The (1 1 0) surface of Ac2OsN3 [Immm, no. 71] was studied in r2SCAN+rVV10, where its γ_surf equals 1.09 J m⁻².
Within HSE06, Ba4Zr3TiO12 [I4mm, no. 107] is found to have a volume per atom of 14.2 A^3/atom.
NaMo6Sb2 [I4/mmm] was studied in r2SCAN, where its volume per atom equals 18.4 A^3/atom.
Within r2SCAN+U, Ba4Ni3Cr(P2O7)4 [P1, no. 1] is found to have an incompressibility of 63 GPa.
The (1 1 3) surface of Ti3Cu2ZnGa6 [P4/mmm, no. 123] (slab: large) was studied in RPBE, where its ΔE_OH* (RPBE) equals -1.08 eV.
Mn2SnO6 [P42/mnm] was studied in r2SCAN, where its E_f equals -1.91 eV/atom.
Within r2SCAN, Cs4Li4Cu2Ga2Se5S3 [C2, no. 5] is found to have an incompressibility of 26 GPa.
Within r2SCAN, the (3 0 2) surface of SrMgO2 [Pnma, no. 62] is found to have a γ_surf of 1.16 J m⁻².
Within r2SCAN, Ir2BeSi [Fm-3m, no. 225] is found to have a total magnetic moment per atom of 0.00 μB/atom.
Within HSE06, Na5Nd4Au(BO3)6 [Cm] (remark: 4f levels left out) is found to have a calculated minimum direct band gap of 4.90 eV.
Within HSE06, Sr2IrO5 [R3] is found to have a calculated minimum direct band gap of 2.08 eV.
Within r2SCAN, CsRuIr2As3 [C2/m, no. 12] is found to have a total magnetic moment per atom of 0.00 μB/atom.
Ba4Cu3ScO9 [Pm-3n, no. 223] was studied in r2SCAN+U, where its total magnetic moment per atom equals 0.01 μB/atom.
Within r2SCAN+rVV10, PdSiS [Pca2_1, no. 29] is found to have a G of 70 GPa and a modulus of elasticity of 178 GPa.
The (1 1 -1) surface of CuTaO3 [C2/m, no. 12] was studied in r2SCAN+U+rVV10, where its ionization potential equals 5.86 eV.
Within r2SCAN, hexagonal PdTe is found to have a ρ_calc of 8.94 g/cm^3, an energy above the convex hull of competing phases of 23 meV per atom, an E_coh of 3.54 eV/atom and a density of states at the Fermi level of 0.53 per eV per atom. Measurements on it find a density of 9.18 g/cm³ (kotulskite, nickeline type) and a cohesive energy of 626 kJ/mol, or 3.24 eV per atom (heats of formation).
The (1 0 3) surface of Ir2Ga [P4/mmm, no. 123] was studied in r2SCAN, where its γ_surf equals 1.64 J m⁻².
As2Te2S [R-3m] was studied in optB86b-vdW, where its volume per atom equals 25.5 A^3/atom.
The (1 0 0) surface of Ca2As2O7 [P-1, no. 2] was studied in r2SCAN, where its ionization potential equals 7.11 eV.
Within r2SCAN, RbHf2Zr2TiN6 [P-3m1, no. 164] is found to have an incompressibility of 184 GPa.
ErRhS3 [Pnma, no. 62] was studied in r2SCAN (remark: 4f moments left out), where its total magnetic moment per atom equals 0.00 μB/atom.
The (001) surface of Mg3Zn5Hf4O16 [P2] was studied in r2SCAN (remark: may be polar), where its γ_surf equals 1.87 J m⁻².
Within r2SCAN, Cd2CoMnSi2O10 [P-1, no. 2] is found to have an incompressibility of 150 GPa.
Within r2SCAN, Ba9W7O27 [R-3m, no. 166] is found to have a max. atomic moment of 0.65 μ_B, a magnetic polarization J of 0.00 T and an absolute spin polarisation at the Fermi level of 0.00 %.
The (112) surface of ScFe2Co4Pt9 [P4/mmm] was studied in r2SCAN, where its γ_surf equals 2.07 J m⁻².
Within r2SCAN, TiFeCo2 [P4/mmm, no. 123] (nonmagnetic calculation) is found to have a ρ_calc of 8.25 g/cm^3, an E_coh of 4.58 eV/atom and a density of states at the Fermi level of 1.357 per eV per atom.
RhSe2 [Pnma] was studied in HSE06, where its calculated minimum direct band gap equals 0.89 eV.
Within PBEsol, YZrCo2 [Amm2, no. 38] is found to have an incompressibility of 99 GPa.
Within r2SCAN+rVV10, Cs6C32Te9 [Imm2, no. 44] is found to have a ρ_calc of 3.90 g/cm^3, an E_coh of 6.08 eV/atom and a density of states at the Fermi level of 0.104 per eV per atom.
Within learned potential, on a structure that it relaxed and DFT didn't, the (1 1 0) surface of Heusler ScPd2Sn [Fm-3m, no. 225] (slab: large) is found to have a ΔE_C* (MLFF energy and relaxation, not DFT-relaxed) of 2.65 eV, an adsorption energy of CH3 predicted by a machine-learned interatomic potential on its own optimized structure, with no DFT optimization of 0.55 eV and a MLIP adsorption energy of C relative to that of CH3 (MLIP-relaxed structure, no DFT relaxation) of 2.10 eV.
The (0 1 0) surface of Sc15Ru8OsPt7Si [Cm, no. 8] was studied in PBEsol, where its γ_surf equals 1.99 J m⁻².
Within HSE06, BeS [Cc] is found to have a calculated bandgap energy of 3.37 eV. Experiment gives BeS (F-43m) a band gap of 5.5 eV.